Computed values

We ran r²SCAN on C2Cr [P6/mmm] (remark: not the ground state) and found that its heat of formation is 0.89 eV/atom.
When HfPt4Sb4Zr2 [I-42m] is calculated with r²SCAN, the heat of formation is -1.02 eV/atom.
We ran r²SCAN+rVV10 on HfPtTe6Zr [P3m1] and found that its heat of formation is -0.82 eV/atom.
When PbAl2SnO6 [Amm2] is calculated with HSE06, the heat of formation is -2.10 eV/atom.
We ran PET-OMAD-S (machine-learned potential) on C2CdSiTi4 [P-6m2] and found that its heat of formation is -0.75 eV/atom.
We ran vdW-DF-C09 on C5Ge7Si4 [Pm] (remark: doubtful: it includes the strain energy of another functional's geometry) and found that its heat of formation is 0.55 eV/atom.
We ran HSE06 on AlIrMgRh [F-43m] (remark: doubtful: it includes the strain energy of another functional's geometry) and found that its heat of formation is -0.97 eV/atom.
When ilmenite CdSnO3 [R-3] is calculated with SevenNet-0 (machine-learned potential), the heat of formation is -1.47 eV/atom.
When Hg3MgS2Se2 [R3m] is calculated with HSE06 (remark: doubtful: it includes the strain energy of another functional's geometry), the heat of formation is -0.54 eV/atom.
We ran PET-OMat-S (machine-learned potential) on Sc2PdPt [P4/mmm] and found that its heat of formation is -1.06 eV/atom.
When Al2As3In2Sb [Fmm2] is calculated with SevenNet-0 (machine-learned potential), the heat of formation is -0.30 eV/atom.
When AgLa3O6 [P2/m] is calculated with SevenNet-0+D3(BJ) (machine-learned potential), the heat of formation is -2.72 eV/atom.